## interstitial F at the (103)[010] symmetric tilt grain boundary in C11b WSi2, 1 solute atom per 1.00 nm²
RPBE results
remark: not checked against measurements
most negative segregation energy from an interstitial site in bulk WSi2 (negative if segregation is favoured): -1.74 eV